Calculated properties

PbHgS in P3m1 was studied in PBEsol (remark: without LO-TO splitting), where its highest-frequency Γ mode without LO–TO splitting equals 163 cm-1.

AlGa2N3 in P-3m1 was studied in PBEsol (remark: without LO-TO splitting), where its highest-frequency Γ mode without LO–TO splitting equals 694 cm-1.

Within MACE-MPA-0 (machine-learned potential), GaAgNiSr in R3m (on the lattice of SrNiCuGa) (remark: without LO-TO splitting) is found to have a highest-frequency Γ mode without LO–TO splitting of 208 cm-1.

Ga2Al2P3As in P3m1 was studied in r2SCAN (remark: without LO-TO splitting), where its highest-frequency Γ mode without LO–TO splitting equals 447 cm-1.